Simulation summary

| formula | symmetry | case | method | remark | result | observed |
|---|---|---|---|---|---|---|
| amorphous WO3 | - | reaction W-O + HF → W-F + H-O of one molecule with one W-O bond, at one 1.94 Å bond picked as typical, with the attacked W bonded to 6 O, and the leaving O to 2 W at an angle of 121° to the bond | r²SCAN+rVV10 | barely checked against measurements; a learned potential made the glass; its cells are open ones, with large voids; probably about 0.2 eV too low, to judge by coupled cluster on molecules; the search is unsure in glasses with a metal; the attacked bond doesn't fully break | ETS (vs. free gas + empty glass) 0.62 eV; Ea (from the molecule's lowest state next to the bond) 0.97 eV | - |
| wurtzite aluminum nitride | P63mc, hexagonal | substitutional Ti on the Al site neighboring H at an interstitial site, net magnetization 0 μB (q = 0), 1 μB (q = -1) | HISS | this method missed its lab check | (-/0) thermodynamic transition level above the valence band edge 4.31 eV; (-/0) thermodynamic transition level below the conduction band edge 2.31 eV | - |
| Al2O3 on the Ga-terminated (001) face of GaAs | - | Ga dangling bond (backed by two As and one O) with Mg in place of the Ga (charge 0; at the interface; nearest its centre are Mg at 0.0 Å, O at 2.0 Å and O at 2.0 Å) in a stack | PBEsol on HSE06 geometries | atoms' shifts narrowly missed their lab check; one small model of the interface; includes a wider rearrangement of the stack; atoms move off their sites; the defect has rebonded away from its first site | initial-state shift in the 1s binding energy of one oxygen atom caused by the defect centered 3.8 Å away 0.46 eV; change in O 1s binding energy on introducing the defect (initial-state model, single atom, lower in value of 2 kinds of site 3.9 Å from the defect centre) 0.17 eV; initial-state contribution to the defect-induced O 1s binding-energy shift ΔEB of an individual atom 3.9 Å from the defect center (algebraically higher of 2 distinct shifts at that distance) 0.50 eV; initial-state shift in the 1s binding energy of one oxygen atom caused by the defect centered 4.0 Å away 0.60 eV | - |
| zinc-blende gallium(III) arsenide | - | substitutional O on the As site, net magnetization 0 μB (q = +1), 1 μB (q = 0) | DD-r²SCAN | one charge is never the lowest (negative U) | (0/+) thermodynamic transition level above the valence band edge 0.98 eV; (0/+) thermodynamic transition level below the conduction band edge 0.37 eV | GaAs (F-43m): defect level below the conduction band 1.2 eV (for O, deep donor, one of two levels), defect level below the conduction band 1.2 eV (for O, deep donor, one of two further levels) |
| Ir(CO)4 + NH3 abstraction channel of the gas-phase IrH(CO)4 + NH2 reaction | - | - | transition-state theory with Eckart tunneling on ωB97M-V//ωB97X-D3(BJ) | not checked against measurements; overstated, as the saddle lies below the reactants; strong spin-orbit coupling is left out | base-10 logarithm of the limiting high-pressure rate constant k∞ in cm³ molecule⁻¹ s⁻¹ at 100 °C -13.3; base-10 logarithm of the limiting high-pressure rate constant k∞ in cm³ molecule⁻¹ s⁻¹ at 200 °C -13.1; base-10 logarithm of the limiting high-pressure rate constant k∞ in cm³ molecule⁻¹ s⁻¹ at 300 °C -13.0; base-10 logarithm of the limiting high-pressure rate constant k∞ in cm³ molecule⁻¹ s⁻¹ at 400 °C -13.0 | - |
| m-HfO2(001) between two Ti3AlC(001) contacts | - | added C atom (bonded to 1 Al at 2.01 Å, 2 Hf at 2.11 to 2.20 Å and 2 Ti at 2.19 to 2.59 Å; 1.5 Å outside the electrode's outer plane) at C on O's site (1.5 Å outside the electrode's outer plane) in a stack | LAK ΔSCF on r²SCAN geometries | atoms' shifts narrowly missed their lab check; one small model of the interface; atoms move off their sites; the stack's own moments are left out | C 1s BE (vs. EF, calibrated to one measured line) 282.17 eV; C 1s core-electron binding energy (CEBE) minus its mean inside the electrode without the defect 0.17 eV | - |
| silicon carbodiimide nitride (Si2CN4) | Aea2, orthorhombic | B at an interstitial site | r²SCAN with HSE06 band edges | a lower state may be missing; a further charge may be stable | maximum stable charge state, q_max 1 e | - |
| bare Ni(111) | - | ordered monolayer of the carboxylic acid C12H25NO2 (R-COOH → RCOO* + ½ H2, R = 11-aminoundecyl), 4.81 molecules per nm², 1 per cell | BEEF-vdW on rev-vdW-DF2 geometries | this kind of calculation missed its lab check; such changes were mostly too negative | coating-induced work function change -2.18 eV | - |
| bare Pt(111) surface | - | Si atom (bonded to N and 3 C) of intact adsorbed SiMe3(NMe2), adsorbate coverage of 0.94 per nm² | PBEsol ΔSCF on r²SCAN+rVV10 geometries | its lab check passed, but had no case like this | Si 2p3/2 binding energy (referenced to the Fermi level, calibrated to one measured line) 100.51 eV | - |
| an extra Ge atom in amorphous Ta2O5 | - | charge 0, mean over cells' lowest sites | r²SCAN+rVV10 on r²SCAN geometries | not checked against measurements; a learned potential made the glass; the glass settled further in some cells | insertion energy relative to bulk Ge 1.80 eV; solution energy relative to a free germanium atom -2.26 eV | - |
| bare α-quartz SiO2(0001), closed by siloxane bridges | - | reaction NH3 → NH2* + H* (dissociative adsorption), 1.44 nm² cell | transition-state theory on HSE06-D3(BJ)//r²SCAN+rVV10 with a ωB97M-V cluster correction | r2SCAN+rVV10 missed its lab check on barriers; another bond may react more easily; may be largely strain; the saddle may be that of another motion | log_10 r for barrier crossing from the gas phase (r in s⁻¹ per unoccupied site, p = 1 Torr, T = 100 °C) -26.5; log_10 r for barrier crossing from the gas phase (r in s⁻¹ per unoccupied site, p = 1 Torr, T = 200 °C) -20.4; log_10 r for barrier crossing from the gas phase (r in s⁻¹ per unoccupied site, p = 1 Torr, T = 300 °C) -16.5; log_10 r for barrier crossing from the gas phase (r in s⁻¹ per unoccupied site, p = 1 Torr, T = 400 °C) -13.6 | - |
| a-In-Zn-O (cation ratio In:Zn = 5:1) | - | O atom (bonded to 2 In and 1 Zn at 1.90 to 2.10 Å), no defects, quench #7 | r²SCAN | such values missed their lab check; a learned potential made the glass | C_Q (e²qQ/h) of ¹⁷O 5.82 MHz; EFG asymmetry parameter η 0.18 | - |
| a-Ga-Zn-O (cation ratio Ga:Zn = 1:5) | - | O atom (neighbours Ga at 1.85 Å (which has 4 O), Zn at 1.98 Å (4 O), Zn at 1.98 Å (4 O), Zn at 2.33 Å (5 O)), non-defective cell, melt-quench realization 7, spectrum broadened by 1 eV, photon energies calibrated using the experimental ZnO peak | LAK with a full core hole on r²SCAN geometries | not checked against measurements; a learned potential made the glass | O K-edge σ_abs at peak 1 of 2 1.09 Mb; O K-edge absorption cross section at the 2nd of 2 peaks 0.38 Mb | - |
| HfO2(001) (monoclinic, fluorinated, bridging F: 7.6 nm⁻²) | - | Cl atom (bonded to B, and to Hf of the surface) of intact adsorbed BCl3, adsorbate coverage of 0.95 per nm² | r²SCAN ΔSCF on r²SCAN+rVV10 geometries | its lab check passed, but had no case like this; one of several forms of this termination; the surface is metastable, as it has a lower form; partly dissociated, with a bond stretched by over 18% | Cl 2p3/2 binding energy (referenced to the vacuum level of the adsorbate-free surface, calibrated to one measured line) 204.39 eV | - |
| diamond (carbon) | - | substitutional Ru, charge state +1, 1 unpaired electron, free-carrier scattering neglected, defect concentration 1 × 10²⁰ cm⁻³ | r²SCAN + T-matrix and Boltzmann transport | this method missed its lab check on dopants that give free carriers; leaves out scattering by the defect's spin or reorientation; rough, as its electronic state depends on the k-points; sensitive to a small gap between the defect's levels | lattice thermal conductivity reduction at 300 K 80 %; defect-induced thermal resistivity at 300 K 1.7 m K/kW | - |
| ordered ZnSe0.25S0.75 | P-43m, cubic | substitutional Ir on the Zn site, ordered alloy | HSE | spin-orbit coupling matters here, and is left out; less sure for a partly filled d or f shell; the host's gap may be too narrow | (0/+) thermodynamic transition level above the valence band edge 0.91 eV; (0/+) thermodynamic transition level below the conduction band edge 2.12 eV; (-/0) thermodynamic transition level above the valence band edge 2.36 eV; (-/0) thermodynamic transition level below the conduction band edge 0.67 eV | - |
| perovskite cell of 8 BaTiO3 units with co-substitution of 1 Ba by Na and 1 Ti by Ta | - | one special quasirandom structure, relaxed to σ = 0, space group Cm, pseudocubic a ≤ b ≤ c, single-domain, T = 0 K, constant strain | r²SCAN+rVV10 with PBEsol's Born charges and ε∞ | this method missed its lab check; the cell is polar, so this may be a frozen ferroelectric's response; its force constants are noisier than usual | lowest principal value of the static dielectric constant κ 37.0; middle principal value of the diagonalised static permittivity tensor 62.1; largest eigenvalue of the static dielectric tensor 64.2 | - |
| MgAl2O4 spinel | Fd-3m | Ir on Mg's site | r²SCAN | - | dNN(Ir–O) at q = 0 2.08 angstrom; Δr(Ir) from the lattice site, q = 0 0.00 angstrom; dNN(Ir–O) at q = -2 1.92 angstrom; Δr(Ir) from the lattice site, q = -2 0.81 angstrom; dNN(Ir–O) at q = -3 1.97 angstrom; Δr(Ir) from the lattice site, q = -3 0.82 angstrom | - |
| amorphous Ga-Zn oxide (Ga:Zn = 5:1) | - | Ga atom (bonded to 5 O; 2.90 Å from the defect) at interstitial H (charge -1; as a hydroxyl; nearest metals Ga at 2.4 Å, Ga at 2.5 Å, Zn at 2.8 Å, Ga at 2.9 Å and Ga at 3.0 Å) | r²SCAN | not checked against measurements; a learned potential made the glass; metals trap two of the electrons; includes a lasting rearrangement of the glass; without the cell's charged background, about 0.2 eV higher per unit of positive charge; with the core hole its sign may differ | initial-state Ga 1s core-level shift (CLS) from the mean Ga binding energy in the defect-free film 0.09 eV; initial-state ΔBE(Ga 1s) vs. the same atom without the defect -0.26 eV | - |
| freestanding Hf0.5Zr0.5O2 membrane with (011) faces and 8 cation layers, derived from the monoclinic P21/c polymorph | - | alternating Hf and Zr planes, 1 O per surface per 38 Å² cell replaced by 2 Cl each | r²SCAN+rVV10 | not checked against measurements | deviation of the cation interplanar spacing d_7,8 from its bulk value (planes indexed from the higher-vacuum-level surface) -4.2 % | - |
| an extra Sb atom in amorphous La2O3 | - | charge -1, Fermi level at mid-gap, mean over cells' lowest sites | DD-PBE0 on r²SCAN geometries | not checked against measurements; a learned potential made the glass; the glass settled further in some cells; this method may prefer other sites | solution energy relative to a free antimony atom -1.19 eV | - |
| wurtzite zinc(II) oxide | - | substitutional Cu on the Zn site neighboring substitutional Mg on the Zn site, charge +1, spin 1, about C1 symmetry, nucleus: Mg with 4 O at 1.95 to 1.97 Å, part of the defect, 3.29 Å from the atom with the most spin | HSE | the isotropic part lacks core polarization | ²⁵Mg HFC principal component Aii (smallest in magnitude) 0.17 MHz; ²⁵Mg principal hyperfine coupling constant of intermediate magnitude 0.49 MHz; ²⁵Mg principal hyperfine coupling constant of largest magnitude 0.50 MHz | - |
| gaseous SeMePh | - | name: methyl(phenyl)selenium | binary-encounter-Bethe (BEB) theory on Hartree-Fock orbitals with an ωB97M-V threshold | not checked against measurements | ⟨σ_ion v⟩ for Maxwellian electrons at kT_e = 2 eV 1e-15 m³/s; ⟨σ_ion v⟩ for Maxwellian electrons at kT_e = 3 eV 6.2e-15 m³/s; ⟨σ_ion v⟩ for Maxwellian electrons at kT_e = 5 eV 3.3e-14 m³/s; ⟨σ_ion v⟩ for Maxwellian electrons at kT_e = 10 eV 1.5e-13 m³/s | - |
| clean alpha-Al2O3 (1-102) | - | ordered monolayer of the carboxylic acid C11H5F17O2 (R-COOH → RCOO* + H*, R = 1H,1H,2H,2H-perfluorodecyl, H* on a surface anion), surface density 2.74 molecules per nm², 2 in each cell | optB88-vdW on rev-vdW-DF2 geometries | not checked against measurements | reaction energy per molecule relative to the uncoated surface and gas-phase molecules (negative = favorable) -4.28 eV | - |